r2SCAN+rVV10 gives the band of the Si-N stretch of NH2 bonded to Si (mixed with the motion of the slab's own bonds; the lower in wavenumber of 2 such; one mode per cell) at the reacting site before the step N-H* + N-Hf(NH2)3* → (N)2Hf(NH2)2* + NH3 (earlier: HfCl4 binds at N-H and loses Cl as HCl, then NH3 replaces the grafted group's Cl with NH2, releasing HCl (three times)) on β-Si3N4(0001) with 6.0 NH2 and 6.0 NH per nm² (1.5 nm² cell) (remark: not checked against measurements) an out-of-plane IR intensity per cell of 0.2 km/mol.
DFT (PBEsol) predicts that the band of the free N-H stretch of hydrogen-bonded NH2 bonded to Mo (one mode per cell) at the reacting site after the step O-MoOCl3* + NH3 → O-MoOCl2(NH2)* + HCl (earlier: MoOCl4 binds at O-H and loses Cl as HCl) on OH-terminated α-cristobalite SiO<sub>2</sub>(101) with 4.9 single Si-OH groups per nm² (1.6 nm² surface cell) (remark: not checked against measurements; the product may have lower forms; rough, from few k-points) has a total in-plane IR intensity per cell (both components added) of 50 km/mol.
r2SCAN+rVV10 predicts that the band of the Si-H stretch of SiH bonded to two Ge and Si (one mode per cell) at the reacting site after the step SiH3CH3(g) → SiH2CH3* + H* (at the two atoms of one dimer (bare Si and bare Si)) on clean Si<sub>0.25</sub>Ge<sub>0.75</sub>(001)(2×1) (2.5 nm² surface cell) (remark: not checked against measurements; the product may have lower forms) has an out-of-plane IR intensity per cell of 13 km/mol.
rev-vdW-DF2 gives the band of the bend of OH bonded to Hf (one mode per cell) at the reacting site before the step O-H* + O-MoO2Cl* → (O)2MoO2* + HCl (earlier: MoO2Cl2 binds at O-H and loses Cl as HCl) on hydroxylated (-111)-oriented monoclinic HfO<sub>2</sub> surface with 2.3 × 10¹⁴ terminal and 2.3 × 10¹⁴ bridging OH per cm² (1.3 nm² surface cell) (remark: not checked against measurements; other bonds also changed, which the equation doesn't show) an out-of-plane IR intensity per cell of 16 km/mol.
r2SCAN+rVV10 gives the band of the antisymmetric Si-O stretch of O bonded to C and Si (one mode per cell) at the reacting site after the step O-H* + SiPh(OMe)3 → O-SiPh(OMe)2* + MeOH on hydroxylated α-Al2O3(0001), with 15.3 bridging OH per nm² (1.4 nm² cell) (remark: not checked against measurements; the product may have lower forms) an out-of-plane IR intensity per cell of 3.0 km/mol.
r2SCAN+rVV10 gives the band of the Ge-S stretch of SH bonded to Ge (2 modes per cell) at the reacting site before the step S-H* + HfCl4 → S-HfCl3* + HCl on Ge(100)-(2×1), with one SH and one H on each dimer, and every SH on the same side of the row (1.3 nm² cell) (remark: not checked against measurements) an out-of-plane IR intensity per cell of 11 km/mol.
r2SCAN+rVV10 gives the band of the Si-C stretch of CH3 bonded to Si (mixed with the wag of SiH2 bonded to C and Ge; one mode per cell) at the reacting site after the step SiH3CH3(g) → SiH2CH3* + H* (at neighbouring atoms of two dimers in one row (bare Ge and bare Ge)) on bare Si(001)-2×1 (2.4 nm² surface cell) (remark: not checked against measurements; the product may have lower forms) an out-of-plane IR intensity per cell of 5.7 km/mol.
rev-vdW-DF2 predicts that the band of the umbrella of CH3 bonded to O (one mode per cell) at the reacting site before the step OMe* → O* + CH3* (earlier: OMe is adsorbed alone) on clean Ru(0001) surface (1.0 nm² surface cell) (remark: not checked against measurements) has an out-of-plane IR intensity per cell of 0.6 km/mol.
r2SCAN+rVV10 predicts that the band of the antisymmetric deformation of SiH3 bonded to Si (4 modes per cell) at the reacting site after the step Si2H6(g) → SiH3* + SiH3* (at the two atoms of one dimer (bare Si and bare Si)) on Si<sub>0.75</sub>Ge<sub>0.25</sub>(001)-2×1:H (termination intact outside the reaction site) (2.4 nm² surface cell) (remark: not checked against measurements; the product may have lower forms) has an out-of-plane IR intensity per cell of 4.7 km/mol.
r2SCAN+rVV10 gives the band of the O-H stretch of weakly hydrogen-bonded OH bonded to two Zn (one mode per cell) at the reacting site after the step O-H* + HfCl4 → O-HfCl3* + HCl on amorphous InGaZnO<sub>4</sub> with 6.9 OH/nm² (1.2 nm² surface cell) (remark: not checked against measurements; one small patch, and a learned potential made the glass; the product may have lower forms) an out-of-plane IR intensity per cell of 57 km/mol.
r2SCAN+rVV10 gives the band of the C-C stretch of CH3 bonded to C (mixed with the rock of CH3 bonded to C; O-C stretch of CH bonded to two C and O; the lower in wavenumber of 2 such; one mode per cell) at the reacting site after the step AlMe2(OiPr) → AlMe(OiPr)* + Me* on bare Mo(110) (1.1 nm² cell) (remark: not checked against measurements; the product may have lower forms) an out-of-plane IR intensity per cell of 5.4 km/mol.
r2SCAN+rVV10 gives the band of the bend of SH bonded to three Zn (the lower in wavenumber of 2 such; one mode per cell) at the reacting site before the step S-H* + HfCl4 → S-HfCl3* + HCl on zinc-blende ZnS(110), with one H2S for each top Zn, a third of them split into SH and H (1.2 nm² cell) (remark: not checked against measurements) an out-of-plane IR intensity per cell of 0.6 km/mol.
r2SCAN+rVV10 predicts that the band of the C-C stretch of CH bonded to two C and Pt (mixed with the bend of CH bonded to two C and Pt; bend of CH bonded to two C, Ir and Pt; the highest in wavenumber of 3 such; one mode per cell) at the reacting site after the step Pt(MeCp)Me3 → C9H15Pt* + H* (Pt(MeCp)Me3 dissociates at a C-H bond of the ring's methyl) on clean Ir(111) surface (1.0 nm² surface cell) (remark: not checked against measurements; the product may have lower forms) has an out-of-plane IR intensity per cell of 0.3 km/mol.
r2SCAN+rVV10 predicts that the band of the C-H stretch of CH3 bonded to N (the higher in wavenumber of 2 such; 2 modes per cell) at the reacting site after the step SiMe3(NMe2) → SiMe3* + NMe2* on bare Rh(111) (1.0 nm² cell) (remark: not checked against measurements; the product may have lower forms) has an out-of-plane IR intensity per cell of 32 km/mol.
r2SCAN+rVV10 gives the band of the antisymmetric Mo-Cl stretch of Cl bonded to Co and Mo (one mode per cell) at the reacting site after the step MoCl5 → MoCl4* + Cl* on clean Co(0001) surface (0.8 nm² surface cell) (remark: not checked against measurements; the product may have lower forms) an out-of-plane IR intensity per cell of 0.0 km/mol.
DFT (PBEsol) predicts that the band of the bend of GeH bonded to three Si (2 modes per cell) at the reacting site before the step O-H* + SiMe3(NMe2) → O-SiMe3* + HNMe2 on Si<sub>0.5</sub>Ge<sub>0.5</sub>(100) with each dimer bearing OH at its Si end and H at its Ge end, on alternating sides from dimer to dimer along the row (1.2 nm² surface cell) (remark: not checked against measurements; one random arrangement of the alloy) has an out-of-plane IR intensity per cell of 1.0 km/mol.
r2SCAN+rVV10 gives the band of the Mg-N stretch of N bonded to two C and Mg (mixed with the skeletal bend at N bonded to two C and Mg; motion of the slab's own bonds; one mode per cell) at the reacting site after the step SiMe3(NMe2) → SiMe3* + NMe2* on bare MgO(100) surface with no adsorbates (1.4 nm² surface cell) (remark: not checked against measurements; the product may have lower forms; less sure, as it couples to atoms that were held) an out-of-plane IR intensity per cell of 39 km/mol.
rev-vdW-DF2 predicts that the band of the antisymmetric C-H stretch of CH3 bonded to N (the lower in wavenumber of 2 such; 6 modes per cell) at the reacting site after the step C-H* + Hf(NMe2)4 → C-Hf(NMe2)3* + HNMe2 on diamond C(111):H surface (one H per top-layer C) (0.9 nm² surface cell) (remark: not checked against measurements; the product may have lower forms) has an out-of-plane IR intensity per cell of 160 km/mol.
rev-vdW-DF2 gives the band of the Mo-O stretch of O bonded to Mo (mixed with the twist of NH2 bonded to Al and Mo; bend of NH bonded to three Al; the lower in wavenumber of 2 such; one mode per cell) at the reacting site after the step N-H* + MoO2Cl2 → N-MoO2Cl* + HCl on AlN(10-10), with one NH2 on each top Al and one H on each top N (0.9 nm² cell) (remark: not checked against measurements; the product may have lower forms) an out-of-plane IR intensity per cell of 13 km/mol.